Calculated properties

When monoclinic S3 Se2 Ta1 Te1 Zr2 [Cm, monoclinic] is calculated with MACE-MPA-0 (machine-learned potential) (remark: doubtful: it includes the strain energy of another functional's geometry), the energy of mixing from Zr2TaSe5Te and Zr2TaS5Te in the Cm structure is -2.309 meV/atom.